Q: What does a collision-limit estimate on ωB97M(2)//PBE0-D3(BJ) give for the gas-phase reaction SnH3(OtBu) → SnH3 + OtBu (remark: not checked against measurements)?
A: The upper-limit estimate of log10(k∞ / s⁻¹) at T = 200 °C is -18.5, the upper-limit estimate of log10(k∞ / s⁻¹) at T = 300 °C is -12.0 and the upper-limit estimate of log10(k∞ / s⁻¹) at T = 400 °C is -7.5.

Q: What does a collision-limit estimate on ωB97M-V//PBE0-D3(BJ) give for the gas-phase reaction BMe(OH)2 → BMe(OH) + OH (remark: not checked against measurements)?
A: The upper-limit estimate of log10(k∞ / s⁻¹) at T = 200 °C is -49.9, the upper-limit estimate of log10(k∞ / s⁻¹) at T = 300 °C is -37.9 and the upper-limit estimate of log10(k∞ / s⁻¹) at T = 400 °C is -29.6.

Task: estimate the a collision-limit estimate on ωB97M-V//PBE0-D3(BJ) result for the gas-phase reaction NbF5(NMe3) → NbF5 + NMe3 (remark: not checked against measurements).
Answer: upper-limit estimate of log10(k∞ / s⁻¹) at T = 200 °C 4.1, upper-limit estimate of log10(k∞ / s⁻¹) at T = 300 °C 6.5 and upper-limit estimate of log10(k∞ / s⁻¹) at T = 400 °C 8.2

Task: estimate the a collision-limit estimate on PBE0-D3(BJ) result for the gas-phase reaction Mg(OiPr)2 → Mg(OiPr) + OiPr (remark: not checked against measurements).
Answer: upper-limit estimate of log10(k∞ / s⁻¹) at T = 200 °C -22.1, upper-limit estimate of log10(k∞ / s⁻¹) at T = 300 °C -14.9 and upper-limit estimate of log10(k∞ / s⁻¹) at T = 400 °C -9.8

Task: estimate the a collision-limit estimate on ωB97M(2)//PBE0-D3(BJ) result for the gas-phase reaction TaCl(OiPr)4 → TaCl(OiPr)3 + OiPr (remark: not checked against measurements).
Answer: upper-limit estimate of log10(k∞ / s⁻¹) at T = 200 °C -29.5, upper-limit estimate of log10(k∞ / s⁻¹) at T = 300 °C -20.8 and upper-limit estimate of log10(k∞ / s⁻¹) at T = 400 °C -14.7

Q: What does a collision-limit estimate on r²SCAN-D4//PBE0-D3(BJ) give for the gas-phase reaction BaEt2 → BaEt + Et (remark: not checked against measurements)?
A: The upper-limit estimate of log10(k∞ / s⁻¹) at T = 200 °C is 0.8, the upper-limit estimate of log10(k∞ / s⁻¹) at T = 300 °C is 4.0 and the upper-limit estimate of log10(k∞ / s⁻¹) at T = 400 °C is 6.3.

Task: estimate the a collision-limit estimate on CCSD(T)//PBE0-D3(BJ) result for the gas-phase reaction MoF5Cl → MoF5 + Cl (remark: not checked against measurements).
Answer: upper-limit estimate of log10(k∞ / s⁻¹) at T = 200 °C -2.9, upper-limit estimate of log10(k∞ / s⁻¹) at T = 300 °C 0.6 and upper-limit estimate of log10(k∞ / s⁻¹) at T = 400 °C 3.1

Task: estimate the a collision-limit estimate on r²SCAN-D4//PBE0-D3(BJ) result for the gas-phase reaction Si(NiPr2)(OMe)3 → Si(OMe)3 + NiPr2 (remark: not checked against measurements).
Answer: upper-limit estimate of log10(k∞ / s⁻¹) at T = 200 °C -21.4, upper-limit estimate of log10(k∞ / s⁻¹) at T = 300 °C -14.1 and upper-limit estimate of log10(k∞ / s⁻¹) at T = 400 °C -8.9

Task: estimate the a collision-limit estimate on ωB97M-V//PBE0-D3(BJ) result for the gas-phase reaction InH2(OEt) → InH(OEt) + H (remark: not checked against measurements).
Answer: upper-limit estimate of log10(k∞ / s⁻¹) at T = 200 °C -16.0, upper-limit estimate of log10(k∞ / s⁻¹) at T = 300 °C -10.3 and upper-limit estimate of log10(k∞ / s⁻¹) at T = 400 °C -6.3

Q: What does a collision-limit estimate on CCSD(T)//PBE0-D3(BJ) give for the gas-phase reaction Bi(OiPr)3 → Bi(OiPr)2 + OiPr (remark: not checked against measurements)?
A: The upper-limit estimate of log10(k∞ / s⁻¹) at T = 200 °C is -11.3, the upper-limit estimate of log10(k∞ / s⁻¹) at T = 300 °C is -5.7 and the upper-limit estimate of log10(k∞ / s⁻¹) at T = 400 °C is -1.8.

Q: What does a collision-limit estimate on CCSD(T)//PBE0-D3(BJ) give for the gas-phase reaction Fe(vtms)(CO)4 → Fe(CO)4 + SiMe3(vinyl) (vtms: vinyltrimethylsilane) (remark: not checked against measurements; a ground state's spin is unsure; a large T1 diagnostic)?
A: The upper-limit estimate of log10(k∞ / s⁻¹) at T = 200 °C is 2.7, the upper-limit estimate of log10(k∞ / s⁻¹) at T = 300 °C is 5.9 and the upper-limit estimate of log10(k∞ / s⁻¹) at T = 400 °C is 8.2.

Task: estimate the a collision-limit estimate on ωB97M-V//PBE0-D3(BJ) result for the gas-phase reaction TaCl2 → TaCl + Cl (remark: not checked against measurements; unsure, as CCSD(T) disagrees; a ground state's spin is unsure; spin-orbit coupling is treated only roughly; the program warned about an electronic state).
Answer: upper-limit estimate of log10(k∞ / s⁻¹) at T = 200 °C -39.9, upper-limit estimate of log10(k∞ / s⁻¹) at T = 300 °C -30.1 and upper-limit estimate of log10(k∞ / s⁻¹) at T = 400 °C -23.2

Q: What does a collision-limit estimate on ωB97M-V//PBE0-D3(BJ) give for the gas-phase reaction [LiBr]2 → 2 LiBr (remark: not checked against measurements)?
A: The upper-limit estimate of log10(k∞ / s⁻¹) at T = 200 °C is -5.5, the upper-limit estimate of log10(k∞ / s⁻¹) at T = 300 °C is -1.7 and the upper-limit estimate of log10(k∞ / s⁻¹) at T = 400 °C is 0.9.

Q: What does a collision-limit estimate on ωB97M-V//PBE0-D3(BJ) give for the gas-phase reaction HfCl(OMe)3 → Hf(OMe)3 + Cl (remark: not checked against measurements)?
A: The upper-limit estimate of log10(k∞ / s⁻¹) at T = 200 °C is -38.8, the upper-limit estimate of log10(k∞ / s⁻¹) at T = 300 °C is -28.7 and the upper-limit estimate of log10(k∞ / s⁻¹) at T = 400 °C is -21.6.

Task: estimate the a collision-limit estimate on ωB97M(2)//PBE0-D3(BJ) result for the gas-phase reaction Si(NMe2)(OMe)3 → Si(OMe)3 + NMe2 (remark: not checked against measurements).
Answer: upper-limit estimate of log10(k∞ / s⁻¹) at T = 200 °C -27.9, upper-limit estimate of log10(k∞ / s⁻¹) at T = 300 °C -19.6 and upper-limit estimate of log10(k∞ / s⁻¹) at T = 400 °C -13.8

Q: What does a collision-limit estimate on ωB97M(2)//PBE0-D3(BJ) give for the gas-phase reaction Hf(NMe2)(OH)3 → Hf(OH)3 + NMe2 (remark: not checked against measurements)?
A: The upper-limit estimate of log10(k∞ / s⁻¹) at T = 200 °C is -23.3, the upper-limit estimate of log10(k∞ / s⁻¹) at T = 300 °C is -16.0 and the upper-limit estimate of log10(k∞ / s⁻¹) at T = 400 °C is -10.9.